Relaxed structures from a DFT study of Tl on Si's site at the 90° Shockley partial in Si (Fd-3m)

They can include metastable forms and reference structures, such as a clean host or a free molecule. Learned potentials proposed many of the starting structures, and made any amorphous part.

The defect in the dipole's cell (Si575Tl, charge +1), relaxed in r2SCAN:
576
Lattice="18.8433 -18.9121 -0.0004 21.0148 18.9121 -0.0003 0 0 15.3992" pbc="T T T"
Si 16.451 -12.982 0.049
Si 23.079 -12.995 0.046
Si 18.668 -12.201 0.041
Si 25.253 -12.165 0.038
Si 11.929 -9.833 0.036
Si 18.634 -9.841 -0.001
Si 14.169 -9.038 0.002
Si 9.704 -5.78 0.048
Si 26.255 9.063 0.002
Si 28.493 9.867 0.035
Si 15.159 12.163 0.027
Si 21.749 12.213 0.035
Si 17.329 13.006 0.031
Si 23.964 13 0.046
Si 21.002 -16.151 0.1
Si 16.551 -15.343 0.091
Si 7.473 -6.647 0.052
Si 9.694 -3.365 0.068
Si 31.757 -2.866 0.11
Si 5.061 -2.746 0.106
Si 35.349 2.776 0.104
Si 8.647 2.894 0.128
Si 30.709 3.432 0.103
Si 4.337 3.566 0.101
Si 30.708 5.837 0.064
Si 32.947 6.683 0.055
Si 17.217 15.361 0.081
Si 23.864 15.359 0.088
Si 19.4 16.163 0.085
Si 37.897 -0.397 0.155
Si 2.471 0.404 0.186
Si 35.61 0.411 0.212
Si 4.73 -0.392 0.259
Si 9.091 0.617 0.533
Si 31.287 -0.602 0.603
Si 11.363 0.627 1.423
Si 29.03 -0.624 1.501
Si 15.75 -0.394 1.691
Si 24.654 0.41 1.737
Si 26.417 -3.601 1.822
Si 13.149 -3.468 1.824
Si 19.895 -3.543 1.832
Si 28.629 -2.914 1.806
Si 15.451 -2.738 1.819
Si 22.13 -2.738 1.827
Si 22.4 -0.388 1.774
Si 18.014 0.394 1.755
Si 18.291 2.742 1.814
Si 24.969 2.756 1.834
Si 11.777 2.907 1.784
Si 27.266 3.499 1.849
Si 13.992 3.591 1.802
Si 20.527 3.55 1.829
Si 14.054 5.929 1.842
Si 15.292 -9.831 1.931
Si 21.942 -9.848 1.919
Si 28.518 -9.806 1.867
Si 17.524 -9.051 1.919
Si 24.138 -9.045 1.91
Si 30.736 -6.801 1.866
Si 17.556 -6.689 1.877
Si 24.156 -6.702 1.872
Si 19.788 -5.901 1.87
Si 26.362 -5.938 1.851
Si 13.085 -5.847 1.88
Si 20.633 5.909 1.866
Si 27.335 5.879 1.893
Si 16.259 6.699 1.862
Si 22.865 6.701 1.879
Si 9.685 6.791 1.861
Si 16.28 9.043 1.9
Si 22.898 9.065 1.916
Si 11.903 9.797 1.867
Si 18.474 9.854 1.911
Si 25.128 9.851 1.931
Si 17.689 -16.138 2.02
Si 19.888 -15.349 2.017
Si 13.089 -13.002 1.983
Si 19.782 -12.993 1.971
Si 15.317 -12.201 1.968
Si 21.98 -12.201 1.964
Si 10.812 -9.012 1.962
Si 10.826 -6.609 1.962
Si 32.91 -5.981 1.955
Si 6.315 -5.88 1.981
Si 32.847 -3.646 2.016
Si 6.241 -3.51 2.018
Si 34.976 -2.755 2.024
Si 8.463 -2.646 2.028
Si 31.955 2.676 2.043
Si 5.437 2.768 2.035
Si 34.176 3.538 2.021
Si 7.566 3.657 2.04
Si 7.506 5.987 1.969
Si 29.588 6.656 1.976
Si 29.605 9.056 1.967
Si 18.433 12.21 1.95
Si 25.104 12.222 1.965
Si 20.631 13.005 1.963
Si 20.521 15.361 2.006
Si 22.721 16.153 2.016
Si 1.386 -0.401 2.093
Si 38.979 0.41 2.082
Si 34.601 -0.408 2.189
Si 5.804 0.423 2.204
Si 8.084 -0.31 2.391
Si 32.328 0.339 2.429
Si 12.378 -0.303 3.419
Si 28.032 0.323 3.477
Si 25.744 -0.399 3.625
Si 14.675 0.405 3.593
Si 29.646 -3.758 3.747
Si 25.416 -2.743 3.736
Si 12.025 -2.642 3.741
Si 19.082 -0.399 3.693
Si 21.335 0.411 3.704
Si 15.001 2.747 3.719
Si 17.225 3.534 3.743
Si 10.773 3.753 3.735
Si 18.636 -9.839 3.848
Si 25.223 -9.83 3.838
Si 27.42 -9.058 3.794
Si 20.851 -9.049 3.839
Si 14.196 -6.66 3.81
Si 20.881 -6.691 3.799
Si 27.421 -6.739 3.778
Si 29.64 -6.063 3.777
Si 16.451 -5.898 3.797
Si 23.095 -5.89 3.791
Si 16.55 -3.536 3.752
Si 23.196 -3.534 3.754
Si 18.811 -2.749 3.753
Si 28.398 2.667 3.76
Si 21.609 2.762 3.755
Si 23.869 3.553 3.764
Si 17.328 5.889 3.78
Si 23.969 5.916 3.803
Si 10.779 6.057 3.773
Si 12.999 6.732 3.772
Si 19.541 6.697 3.795
Si 26.221 6.686 3.821
Si 13.002 9.051 3.791
Si 19.571 9.057 3.831
Si 15.198 9.83 3.828
Si 21.785 9.85 3.845
Si 21.006 -16.15 3.947
Si 16.556 -15.342 3.938
Si 16.455 -12.982 3.897
Si 23.081 -12.993 3.894
Si 18.671 -12.198 3.89
Si 25.254 -12.163 3.887
Si 11.928 -9.836 3.885
Si 14.168 -9.04 3.851
Si 7.47 -6.642 3.904
Si 9.703 -5.778 3.898
Si 9.693 -3.364 3.918
Si 30.726 3.396 3.931
Si 4.339 3.567 3.949
Si 30.717 5.813 3.904
Si 32.948 6.678 3.903
Si 26.252 9.067 3.855
Si 28.488 9.875 3.888
Si 15.168 12.165 3.871
Si 21.751 12.211 3.882
Si 17.339 13.001 3.884
Si 23.965 13 3.894
Si 17.24 15.354 3.935
Si 23.865 15.359 3.934
Si 19.415 16.163 3.941
Si 31.771 -2.888 3.96
Si 5.061 -2.746 3.953
Si 37.942 -0.392 4.027
Si 2.475 0.405 4.021
Si 35.359 2.767 3.952
Si 8.646 2.894 3.978
Si 4.732 -0.391 4.098
Si 35.686 0.41 4.082
Si 31.326 -0.615 4.393
Si 9.088 0.617 4.383
Si 29.069 -0.622 5.313
Si 11.359 0.625 5.273
Si 15.751 -0.394 5.546
Si 28.642 -2.906 5.644
Si 22.42 -0.386 5.619
Si 18.015 0.396 5.614
Si 24.681 0.409 5.573
Si 11.776 2.906 5.633
Si 28.519 -9.806 5.715
Si 30.738 -6.798 5.708
Si 17.558 -6.687 5.726
Si 24.161 -6.698 5.719
Si 19.791 -5.899 5.719
Si 26.366 -5.931 5.697
Si 13.084 -5.846 5.73
Si 26.428 -3.593 5.663
Si 13.149 -3.468 5.675
Si 19.898 -3.54 5.681
Si 15.451 -2.738 5.671
Si 22.133 -2.735 5.674
Si 18.289 2.745 5.669
Si 24.977 2.755 5.682
Si 27.275 3.491 5.692
Si 13.992 3.59 5.652
Si 20.525 3.55 5.685
Si 14.054 5.928 5.691
Si 20.631 5.91 5.72
Si 27.339 5.873 5.739
Si 16.262 6.691 5.708
Si 22.864 6.702 5.733
Si 9.684 6.791 5.709
Si 16.286 9.032 5.742
Si 11.903 9.798 5.713
Si 13.093 -13.004 5.83
Si 19.788 -12.989 5.819
Si 15.32 -12.2 5.816
Si 21.985 -12.197 5.812
Si 15.294 -9.83 5.779
Si 21.945 -9.844 5.768
Si 10.813 -9.012 5.809
Si 17.526 -9.049 5.768
Si 24.141 -9.041 5.758
Si 10.825 -6.609 5.811
Si 32.917 -5.993 5.801
Si 6.312 -5.878 5.833
Si 7.505 5.987 5.818
Si 29.593 6.65 5.812
Si 22.896 9.066 5.769
Si 29.607 9.052 5.811
Si 18.478 9.849 5.761
Si 25.126 9.852 5.784
Si 18.443 12.204 5.8
Si 25.101 12.223 5.818
Si 20.639 13 5.813
Si 17.701 -16.134 5.866
Si 19.896 -15.344 5.865
Si 32.865 -3.661 5.86
Si 6.238 -3.507 5.869
Si 34.989 -2.759 5.87
Si 8.461 -2.645 5.878
Si 1.424 -0.398 5.944
Si 39.044 0.42 5.927
Si 31.966 2.665 5.882
Si 5.434 2.768 5.886
Si 34.184 3.536 5.864
Si 7.565 3.656 5.89
Si 20.535 15.355 5.855
Si 22.73 16.153 5.867
Si 34.63 -0.411 6.032
Si 5.794 0.421 6.055
Si 8.077 -0.31 6.241
Si 32.351 0.323 6.225
Si 12.375 -0.303 7.269
Si 28.069 0.317 7.313
Si 14.67 0.405 7.443
Si 19.1 -0.399 7.547
Si 25.773 -0.4 7.465
Si 27.42 -9.058 7.642
Si 20.883 -6.688 7.647
Si 27.422 -6.738 7.623
Si 29.642 -6.064 7.621
Si 16.454 -5.896 7.646
Si 23.097 -5.888 7.638
Si 29.652 -3.759 7.586
Si 16.554 -3.534 7.602
Si 23.201 -3.531 7.599
Si 18.817 -2.748 7.603
Si 25.422 -2.742 7.578
Si 12.024 -2.643 7.591
Si 21.363 0.409 7.557
Si 14.999 2.748 7.57
Si 28.41 2.665 7.606
Si 21.617 2.761 7.607
Si 17.222 3.538 7.596
Si 23.88 3.547 7.616
Si 10.772 3.752 7.583
Si 17.324 5.895 7.635
Si 10.778 6.055 7.622
Si 12.997 6.731 7.62
Si 19.538 6.699 7.648
Si 13 9.05 7.639
Si 16.463 -12.974 7.745
Si 23.08 -12.993 7.744
Si 18.677 -12.194 7.738
Si 25.254 -12.163 7.736
Si 11.931 -9.831 7.732
Si 18.64 -9.835 7.697
Si 25.223 -9.83 7.687
Si 14.172 -9.036 7.699
Si 20.854 -9.046 7.687
Si 14.199 -6.657 7.659
Si 9.703 -5.778 7.747
Si 30.721 5.826 7.744
Si 23.974 5.912 7.654
Si 26.228 6.68 7.67
Si 32.955 6.684 7.748
Si 19.569 9.058 7.685
Si 26.255 9.062 7.705
Si 15.203 9.807 7.67
Si 21.783 9.852 7.698
Si 28.491 9.87 7.735
Si 15.181 12.133 7.704
Si 21.75 12.212 7.737
Si 17.344 12.992 7.731
Si 23.964 13.002 7.748
Si 21.004 -16.15 7.8
Si 16.568 -15.333 7.784
Si 7.471 -6.645 7.752
Si 9.692 -3.364 7.767
Si 31.784 -2.902 7.792
Si 5.061 -2.744 7.808
Si 35.377 2.777 7.792
Si 8.645 2.893 7.827
Si 30.732 3.416 7.756
Si 4.337 3.567 7.801
Si 17.25 15.345 7.779
Si 23.865 15.361 7.789
Si 19.424 16.159 7.785
Si 37.993 -0.39 7.851
Si 2.473 0.405 7.889
Si 35.766 0.426 7.883
Si 4.731 -0.39 7.96
Si 31.361 -0.624 8.204
Si 9.085 0.616 8.233
Si 29.114 -0.637 9.149
Si 11.357 0.626 9.123
Si 15.749 -0.394 9.392
Si 24.734 0.401 9.431
Si 26.364 -5.937 9.543
Si 26.428 -3.597 9.504
Si 13.149 -3.467 9.524
Si 19.906 -3.538 9.531
Si 28.641 -2.914 9.485
Si 15.451 -2.738 9.52
Si 22.145 -2.735 9.524
Si 22.452 -0.39 9.479
Si 18.014 0.396 9.458
Si 18.29 2.745 9.517
Si 24.992 2.752 9.536
Si 11.775 2.907 9.484
Si 27.292 3.484 9.543
Si 13.99 3.592 9.502
Si 20.526 3.551 9.532
Si 14.052 5.93 9.542
Si 15.302 -9.817 9.628
Si 21.943 -9.846 9.617
Si 28.515 -9.81 9.563
Si 17.533 -9.043 9.617
Si 24.139 -9.044 9.607
Si 30.731 -6.799 9.558
Si 17.563 -6.682 9.576
Si 24.159 -6.7 9.566
Si 32.929 -6.039 9.628
Si 19.796 -5.896 9.569
Si 13.085 -5.846 9.579
Si 20.632 5.911 9.569
Si 27.347 5.868 9.59
Si 16.258 6.7 9.565
Si 22.865 6.702 9.581
Si 9.683 6.788 9.558
Si 16.28 9.043 9.603
Si 22.897 9.065 9.619
Si 11.899 9.797 9.562
Si 18.474 9.852 9.615
Si 25.128 9.852 9.632
Si 17.692 -16.136 9.721
Si 19.89 -15.347 9.717
Si 13.111 -12.976 9.677
Si 19.784 -12.991 9.67
Si 15.335 -12.183 9.664
Si 21.982 -12.2 9.663
Si 10.815 -9.011 9.658
Si 10.826 -6.608 9.66
Si 6.314 -5.88 9.683
Si 32.888 -3.72 9.665
Si 6.239 -3.509 9.72
Si 34.991 -2.765 9.705
Si 8.462 -2.645 9.729
Si 31.999 2.735 9.695
Si 5.434 2.767 9.737
Si 34.212 3.573 9.705
Si 7.564 3.655 9.74
Si 7.504 5.985 9.667
Si 29.599 6.649 9.66
Si 29.61 9.051 9.66
Si 18.437 12.207 9.656
Si 25.103 12.223 9.667
Si 20.634 13.004 9.667
Si 20.528 15.361 9.711
Si 22.725 16.154 9.722
Si 1.401 -0.399 9.81
Si 34.734 -0.4 9.809
Si 39.005 0.414 9.802
Si 5.799 0.421 9.909
Si 32.543 0.435 9.861
Si 8.08 -0.31 10.093
Si 12.375 -0.303 11.118
Si 28.174 0.312 11.187
Si 25.821 -0.422 11.342
Si 14.671 0.406 11.291
Si 29.592 -3.803 11.439
Si 25.437 -2.758 11.433
Si 12.024 -2.643 11.441
Si 19.094 -0.398 11.388
Si 21.354 0.41 11.394
Si 14.999 2.748 11.419
Si 17.222 3.538 11.444
Si 10.772 3.754 11.434
Si 18.638 -9.837 11.548
Si 25.211 -9.844 11.537
Si 27.406 -9.08 11.491
Si 14.173 -9.034 11.549
Si 20.853 -9.049 11.538
Si 27.395 -6.768 11.473
Si 14.2 -6.656 11.509
Si 20.884 -6.69 11.498
Si 29.606 -6.099 11.474
Si 16.455 -5.895 11.496
Si 23.1 -5.893 11.489
Si 16.555 -3.534 11.451
Si 23.206 -3.536 11.451
Si 18.818 -2.748 11.45
Si 28.438 2.671 11.462
Si 21.617 2.761 11.453
Si 23.879 3.549 11.46
Si 17.325 5.894 11.484
Si 23.974 5.913 11.501
Si 10.777 6.058 11.473
Si 12.997 6.734 11.471
Si 19.538 6.7 11.497
Si 26.228 6.682 11.515
Si 12.998 9.054 11.49
Si 19.569 9.058 11.535
Si 15.194 9.83 11.534
Si 21.783 9.852 11.547
Si 16.555 -15.339 11.639
Si 16.456 -12.978 11.597
Si 23.075 -13 11.595
Si 18.672 -12.197 11.59
Si 25.247 -12.173 11.587
Si 11.933 -9.827 11.582
Si 7.472 -6.646 11.602
Si 9.704 -5.779 11.598
Si 9.693 -3.365 11.618
Si 31.752 -3.093 11.568
Si 30.759 3.414 11.608
Si 30.731 5.826 11.593
Si 32.959 6.692 11.597
Si 26.255 9.063 11.552
Si 28.493 9.869 11.584
Si 15.163 12.165 11.578
Si 21.75 12.212 11.586
Si 17.333 13.003 11.585
Si 23.964 13.001 11.597
Si 17.232 15.358 11.633
Si 23.864 15.36 11.639
Si 19.409 16.166 11.643
Si 21 -16.153 11.651
Si 5.061 -2.746 11.658
Si 37.925 -0.39 11.736
Si 2.472 0.403 11.741
Si 35.354 2.78 11.651
Si 8.646 2.895 11.678
Si 4.334 3.563 11.651
Si 4.731 -0.392 11.81
Si 35.658 0.421 11.786
Tl 31.381 -0.585 11.923
Si 9.088 0.617 12.084
Si 11.359 0.627 12.973
Si 28.948 -0.66 13.183
Si 15.75 -0.394 13.24
Si 22.431 -0.389 13.31
Si 18.014 0.396 13.305
Si 24.704 0.405 13.262
Si 11.776 2.907 13.333
Si 28.513 -9.809 13.416
Si 30.722 -6.802 13.41
Si 17.56 -6.685 13.426
Si 24.149 -6.712 13.422
Si 26.354 -5.958 13.4
Si 19.794 -5.899 13.418
Si 13.085 -5.846 13.429
Si 26.407 -3.625 13.372
Si 13.149 -3.468 13.374
Si 19.903 -3.54 13.379
Si 28.623 -2.955 13.366
Si 15.451 -2.738 13.369
Si 22.142 -2.736 13.371
Si 18.29 2.744 13.365
Si 24.986 2.753 13.377
Si 27.285 3.492 13.384
Si 13.991 3.593 13.351
Si 20.526 3.551 13.379
Si 14.053 5.93 13.391
Si 20.632 5.91 13.417
Si 27.344 5.873 13.435
Si 16.258 6.699 13.413
Si 22.865 6.702 13.429
Si 9.683 6.789 13.41
Si 11.897 9.795 13.415
Si 13.095 -12.981 13.53
Si 19.781 -12.994 13.521
Si 15.324 -12.191 13.517
Si 21.979 -12.204 13.514
Si 21.939 -9.852 13.469
Si 15.297 -9.823 13.48
Si 24.134 -9.053 13.459
Si 10.815 -9.012 13.51
Si 17.529 -9.047 13.468
Si 10.827 -6.609 13.511
Si 32.898 -5.988 13.508
Si 6.314 -5.881 13.532
Si 7.504 5.985 13.518
Si 29.599 6.645 13.51
Si 16.279 9.043 13.452
Si 29.61 9.048 13.509
Si 22.897 9.066 13.467
Si 18.473 9.854 13.463
Si 25.128 9.851 13.481
Si 18.434 12.21 13.504
Si 25.103 12.222 13.516
Si 20.632 13.003 13.515
Si 17.688 -16.136 13.572
Si 19.887 -15.349 13.567
Si 32.828 -3.65 13.566
Si 6.24 -3.509 13.569
Si 34.953 -2.753 13.558
Si 8.462 -2.645 13.579
Si 39 0.415 13.649
Si 5.434 2.767 13.587
Si 31.955 2.767 13.614
Si 34.195 3.565 13.57
Si 7.565 3.655 13.591
Si 20.524 15.359 13.559
Si 22.722 16.153 13.571
Si 1.398 -0.401 13.657
Si 34.508 -0.417 13.691
Si 5.799 0.421 13.758
Si 8.081 -0.31 13.943
Si 32.242 0.485 14.124
Si 12.377 -0.303 14.967
Si 27.978 0.341 15.083
Si 14.672 0.406 15.14
Si 19.091 -0.4 15.235
Si 25.706 -0.413 15.197
Si 21.35 0.409 15.241
Si 27.419 -9.06 15.345
Si 20.877 -6.695 15.35
Si 27.419 -6.741 15.33
Si 29.641 -6.07 15.333
Si 16.453 -5.897 15.346
Si 23.091 -5.897 15.342
Si 29.643 -3.767 15.313
Si 16.553 -3.535 15.3
Si 23.19 -3.541 15.305
Si 25.412 -2.76 15.288
Si 18.817 -2.749 15.299
Si 12.025 -2.643 15.29
Si 15 2.748 15.268
Si 28.389 2.683 15.317
Si 21.615 2.761 15.3
Si 17.223 3.537 15.293
Si 23.877 3.55 15.306
Si 10.773 3.753 15.284
Si 17.325 5.894 15.333
Si 23.974 5.913 15.349
Si 10.778 6.057 15.323
Si 12.998 6.732 15.321
Si 19.539 6.7 15.345
Si 12.998 9.051 15.341
Si 25.221 -9.832 15.389
Si 20.849 -9.053 15.389
Si 14.198 -6.658 15.359
Si 26.227 6.682 15.365
Si 19.569 9.059 15.383
Si 15.193 9.829 15.38
Si 21.783 9.852 15.396
